Calculated properties

According to hybrid DFT (HSE06), H_i close to the Ge(001)–HfO2 boundary (7.0 Å into the Ge from interface 1, the upper (001) face of Ge against HfO2, bonded to 2 Ge at charge +1, bonded to 1 Ge at charge -1) (remark: one site in one model; a metastable level; this method missed its lab check) has a 0/-1 trap level above the valence band edge of amorphous HfO2 of 1.97 eV and a separation between the amorphous HfO2 conduction-band edge and the 0/-1 trap level, E_C − E_t of 3.59 eV.

According to hybrid DFT (HSE06), N_O near the a-HfO2/a-InGaZn4O7 interface (distance to interface 2 = 0.2 Å, in a-InGaZn4O7, nearest neighbors 2 × Hf, 1 × Zn) (remark: one site in one model; the glass itself may hold the carrier; includes a wider rearrangement of the stack; not converged with the cell's size; this method missed its lab check) has a +3/+1 trap level above the valence band edge of amorphous HfO2 of 2.47 eV and a separation between the amorphous HfO2 conduction-band edge and the +3/+1 trap level, E_C − E_t of 3.09 eV.

According to hybrid DFT (HSE06), N on O's site near the interface of amorphous HfO2 on amorphous SiO2 (0.7 Å into the amorphous HfO2 from interface 1, at a site bonded to 1 Hf + 1 Si) (remark: one site in one model; this method missed its lab check) has a +1/-1 trap level above the valence band edge of amorphous HfO2 of 1.63 eV, a separation between the amorphous HfO2 conduction-band edge and the +1/-1 trap level, E_C − E_t of 3.92 eV, a +1/-1 trap level above the valence band edge of amorphous SiO2 of 2.46 eV and a separation between the amorphous SiO2 conduction-band edge and the +1/-1 trap level, E_C − E_t of 5.02 eV.

According to HISS, oxygen interstitial near the heterointerface of an amorphous HfO2 film on amorphous Al2O3 (0.1 Å into the amorphous Al2O3 layer from interface #2, charge-0 geometry bonded to 1 Al + 2 Hf + 1 O, charge--2 geometry bonded to 1 Al + 2 Hf) (remark: one site in one model; a metastable level in HSE06; not converged with the cell's size; the same calculation in HSE06 missed its lab check) has a 0/-1 trap level above the valence band edge of amorphous HfO2 of 2.55 eV and a -1/-2 trap level above the valence band edge of amorphous HfO2 of 1.79 eV.